Calculated properties

formula & theory & remark & result \\
\hline
amorphous Sn80Zn14In6 oxide & r2SCAN & a learned potential made the glass & static dielectric constant 15.9 \\
a-La–Sr–O (24.9 at.% La, 18.8 at.% Sr and 56.2 at.% O) & r2SCAN+rVV10 & a learned potential made the glass & density 5.331 g/cm³; Young's modulus 60.3 GPa; mean coordination of the cations 5.62; mean bond length 2.457 Å; formation energy -3.33 eV/atom \\
amorphous Si61B29Na10 oxide & r2SCAN with HSE06's shift & a learned potential made the glass & calculated Tauc gap 7.38 eV; refractive index at 633 nm 1.470 \\
amorphous Zn78In22 oxide & r2SCAN with HSE06's shift & a learned potential made the glass & refractive index at 633 nm 2.153 \\
a-GeSiSbSe (atomic ratio Ge:Si:Sb:Se = 15:28:9:48) & r2SCAN & a learned potential made the glass & static dielectric constant 11.1 \\
amorphous CoNbB alloy (atomic ratio Co:Nb:B = 75:5:20) & r2SCAN & a learned potential made the glass & density 8.401 g/cm³; mean coordination 12.2; mean bond length 2.426 Å; formation energy 0.0137 eV/atom \\
amorphous Fe88B12 & r2SCAN & a learned potential made the glass & density 7.460 g/cm³; mean coordination 12.3; mean bond length 2.516 Å; formation energy 0.0919 eV/atom \\
a-Si–La–O–N (31.8 at.% Si, 4.3 at.% La, 51.1 at.% O and 12.8 at.% N) & a learned potential & - & density 2.945 g/cm³; number density 71.16 atoms/nm³; mean coordination of the cations 4.304 \\
a-Ta–Hf–Bi–Zr–O (11.6 at.% Ta, 9.9 at.% Hf, 9.6 at.% Bi, 2 at.% Zr and 67 at.% O) & r2SCAN with HSE06's shift & a learned potential made the glass & calculated Tauc gap 4.10 eV; refractive index at 633 nm 2.240 \\
a-SiC$_{0.282}$ (mass density 2.225 g cm⁻³) & r2SCAN+rVV10 & a learned potential made the glass & Young's modulus 121 GPa; mean bond length 2.192 Å; formation energy 0.307 eV/atom; pressure -5.4 GPa \\
a-Si–Al–O (27.9 at.% Si, 6.5 at.% Al and 65.6 at.% O) & r2SCAN & a learned potential made the glass & static dielectric constant 4.17 \\
amorphous Sb25Sn13Ge11Te51 & r2SCAN with HSE06's shift & a learned potential made the glass; this method failed a lab check: Tauc gap, between like materials & calculated Tauc gap 0.478 eV \\
amorphous Ge7Te78S15 & r2SCAN+rVV10 & a learned potential made the glass & density 5.250 g/cm³; Young's modulus 18.4 GPa; mean coordination 2.34; mean bond length 2.693 Å; formation energy 0.0559 eV/atom \\
a-Hf–Ti–Al–O (15.7 at.% Hf, 10.4 at.% Ti, 8.7 at.% Al and 65.2 at.% O) & r2SCAN with HSE06's shift & a learned potential made the glass & calculated Tauc gap 4.38 eV; refractive index at 633 nm 2.086 \\
a-Zr–Hf–La–O (12.9 at.% Zr, 12.2 at.% Hf, 9.8 at.% La and 65 at.% O) & r2SCAN & a learned potential made the glass & static dielectric constant 22.7 \\
a-Al–Sr–Ti–Si–O (22.8 at.% Al, 12.8 at.% Sr, 3.3 at.% Ti, 2.5 at.% Si and 58.6 at.% O) & HSE06 & a learned potential made the glass & calculated gap with tail states 4.69 eV \\
a-Hf–Si–Al–Ti–O (19.7 at.% Hf, 8.5 at.% Si, 3.7 at.% Al, 2 at.% Ti and 66 at.% O) & r2SCAN+rVV10 & a learned potential made the glass & density 6.553 g/cm³; Young's modulus 120 GPa; mean coordination of the cations 5.42; mean bond length 1.977 Å; formation energy -3.42 eV/atom \\
a-Si–Al–Ti–O (17.9 at.% Si, 14.3 at.% Al, 3.6 at.% Ti and 64.3 at.% O) & r2SCAN with HSE06's shift & a learned potential made the glass & calculated Tauc gap 4.48 eV; refractive index at 633 nm 1.635 \\
a-GeSe (atomic ratio Ge:Se = 48:52) & r2SCAN & a learned potential made the glass & static dielectric constant 19.1 \\
a-BCN:H (41 at.% B, 25 at.% C, 25 at.% N and 9 at.% H, mass density 2.313 g cm⁻³) & r2SCAN with HSE06's shift & a learned potential made the glass; this method failed a lab check: refractive index & refractive index at 633 nm 2.315 \\
a-Zr–Si–Sr–O (20.9 at.% Zr, 9.4 at.% Si, 4.5 at.% Sr and 65.2 at.% O) & r2SCAN & a learned potential made the glass & static dielectric constant 15.6 \\
amorphous Sb41Ge29Te30 & r2SCAN with HSE06's shift & a learned potential made the glass & refractive index at 1550 nm 5.566 \\
a-Si:H (95 at.% Si and 5 at.% H, mass density 2.312 g cm⁻³) & r2SCAN & a learned potential made the glass & static dielectric constant 16.6 \\
a-GaGeAsTe (atomic ratio Ga:Ge:As:Te = 5:11:25:59) & r2SCAN with HSE06's shift & a learned potential made the glass; this method failed a lab check: Tauc gap, between like materials & calculated Tauc gap 0.689 eV \\